First-principles data

Q: What does B3LYP-D4/C-PCM give for the third intermediate in the aqueous oxidation of the Cd-Te bond of Cd(OH)(H2O)2-TeH (a cluster model of CdTe) by H2O2 (3 further explicit waters, etchant at 1 mol/L, multistep oxidation; at this point: with the bond whole and a new group other than water on the metal after the oxidant has split)?
A: The Cd–Te(leaving group) distance is 2.801 Å.